{"formula": "SnGeSi8C10", "sg": "Pm", "xc": "LDA", "hole mass (harmonic mean over directions) [m_e]": 0.620}
{"formula": "HgCdRb2F6", "sg": "Fm-3m", "xc": "RPBE", "remark": "doubtful", "hole mass (harmonic mean over directions) [m_e]": 0.993}
{"formula": "ZrHfSr2S5O", "sg": "Cm", "xc": "LDA", "hole mass (harmonic mean over directions) [m_e]": 0.350}
{"formula": "InAl5P3As3", "sg": "Cm", "xc": "PBEsol", "hole mass (harmonic mean over directions) [m_e]": 0.281}